DFT results

- MnLi5 (Cmmm): MS-B86bl (remark: not the ground state) net magnetic moment 0.72 μB/atom
- tetragonal YCo2P2 (I4/mmm), under biaxial strain of -2.4% in the (100) plane, other dimensions fixed: AM05 net magnetic moment 0.23 μB/atom
- VMoO5 (P4/n): HISS net magnetic moment 0.14 μB/atom
- rhombohedral CdNiC2O6 (R-3), under biaxial strain of +2% in the (0001) plane, other dimensions fixed: r2SCAN+rVV10 net magnetic moment 0.20 μB/atom
- hexagonal Mn3Ge (P6_3/mmc), biaxially strained by +2.4% in the (0001) plane: r2SCAN meta-GGA net magnetic moment 2.73 μB/atom; vs experiment: unstrained Mn3Ge (D0_22, I4/mmm): saturation moment per atom 0.23 μB (298 K, composition Mn3.4Ge)
- Ca2Rh3Co (R-3m): DFT (PBEsol) net magnetic moment 0.26 μB/atom
- tetragonal MnCo2Pd (P4mm), P = 9 GPa: DFT (PBEsol) net magnetic moment 1.76 μB/atom
- rhombohedral CuPtF6 (R-3), uniaxially strained by +2% along [0001], zero transverse strain: MS1 net magnetic moment 0.12 μB/atom